[r2SCAN+rVV10] rhombohedral CoCr3Nb2 in R-3m, Fe substituting for Co, 1 of 4 replaced: spin polarization around the Fermi energy = 0.11 %, largest on-site spin moment = 2.513 Bohr magnetons
[DFT-r2SCAN] Ti2CO in I41/amd: E_f = -1.97 eV atom⁻¹
[DFT-HSE06] LaCoSb2 in P4/nmm, (100) surface, 8.7 Å film: magnetization M = 0.44 μB/atom
[HISS] tetragonal ZnRh3Nb2 in P4/mmm, (110) face, 8.1 Å thick (remark: doubtful: it includes the strain energy of another functional's geometry): γ_surf = 2.38 J m-2